Simulation summary

RPA@r2SCAN gives Pt2NiPdAu2Ga2 (P4mm, no. 99) an energy of mixing from PtPdAuGa and PtNiAuGa in the P4mm structure of 27.21 meV/atom.